Calculated properties

1. unsupported ultrathin film of rutile-phase TiO2 (P42/mnm) consisting of 6 cation planes parallel to (110), 2×1, bare, 1 Zr for Ti per cell (38 Å²), dopants in the cation layer just beneath the outermost one: r2SCAN+rVV10 (remark: not checked against measurements) solution energy (taking up monoclinic ZrO2 and giving off rutile TiO2) 0.655 eV per Zr, vacuum-level offset of the doped film minus that of the undoped film (dopant-side face relative to the opposite face) 0.23 eV